First-principles data

## LaYTi2O5S2 [I4mm], gap: HSE06, wavelength: 589, thickness: 500
an independent-particle absorption spectrum (r2SCAN, shifted to HSE06's gap) results
theoretical offset of the absorption edge above E_g: 0.86 eV
n at 589 nm: 2.52
Δn at 589 nm: 0.027

## Ni2RhIr2 [Immm], (013) surface
r2SCAN results
E_vac − E_F: 4.94 eV

## BeSnO3 [Cmcm]
r2SCAN results
mass density: 5.46 g cm⁻³
energy above the lowest-energy combination of other phases: 166 meV/atom
cohesive energy: 5.26 eV atom⁻¹

## Tl2Pb2O3 [I213]
rev-vdW-DF2 results
magnetic moment per atom: 0.00 μB per atom

## Ba4ZnGa12Sn4P6 [I-43m]
r2SCAN results
magnetic moment per atom: 0.00 μB per atom

## Li2Sr2Ca2Ge2Te4Se3 [Cm]
r2SCAN+rVV10 results
atomic volume: 27.5 Å^3/atom

## Li4Ga2Al [R-3m]
r2SCAN results
bulk modulus: 41 GPa

## ordered GaSb0.25As0.75 [P-43m]
r2SCAN, of the electrons alone, at long wavelengths results
refractive index anisotropy (Δn): 0.000
n: 3.601